r²SCAN run on N on O's site in amorphous InGaZnO4 (cooled at 270 K/ps), charge -1, as a nitride ion, with N bonded to Ga at 1.88 Å, Ga at 1.96 Å, In at 2.09 Å, In at 2.21 Å (remark: a learned potential made the glass) finished: harmonic wavenumber of the highest localised defect vibration (host immobilised) = 801 cm⁻¹, Bader charge q_Bader of that N = -1.56 e
RPA@PBEsol//r²SCAN+rVV10 run on SiH4 on am-HfO2 with a surface OH concentration of 6.7×10¹⁴ cm⁻², adsorbed without dissociation, 0.84/nm² (remark: not checked against measurements; one small patch, and a learned potential made the glass) finished: adsorption energy E_ads (negative = exothermic) = -0.26 eV
RPBE//r²SCAN+rVV10 run on clean strained-Si (001) surface (2×1, +1.5% in-plane strain), reaction BH3(g) → BH2* + H* (dissociative adsorption) at the two atoms of one dimer (bare Si and bare Si), lateral cell area of 2.44 nm² (remark: not checked against measurements) finished: binding energy before reaction (negative if bound) = -1.69 eV, ΔE_rxn from the separated reactants to the product = -1.65 eV
r²SCAN on r²SCAN+rVV10 geometries run on densified amorphous SiO2, one N2 molecule, at one cell's bottleneck, in a ring of 7 Si and 7 O atoms, centred 1.85 Å from the nearest atom of the undisturbed glass, closest contact N to O 2.38 Å (remark: not checked against measurements; the glass is a bond-switching model) finished: gas permeation barrier, taken as the maximum insertion energy along the easiest path through the glass with respect to the free gas = 2.81 eV, migration barrier from the lowest-energy site to the highest saddle point on the most favorable path through the glass = 2.24 eV
RPBE//rev-vdW-DF2 run on reaction Ru(Me-amd)(CO)* → Ru(Me-amd)* + CO* on Ru(0001), Me-amd: N,N'-dimethylacetamidinate (remark: this method puts whole depositions too far uphill) finished: energy change of the surface reaction, each species adsorbed on its own = 0.23 eV
r²SCAN run on Mo (Im-3m, #229), interstitial-interstitial N–O complex, periodic simulation cell of 108 sites (remark: not checked against measurements; the interaction reaches far, so further shells and periodic images may matter; only an order of magnitude, with no vibrational entropy) finished: base-10 logarithm of the mass-action constant for pair formation at 100 °C (dilute solution, concentrations per host atom) = 7.8, base-10 logarithm of the mass-action constant for pair formation at 400 °C (dilute solution, concentrations per host atom) = 4.5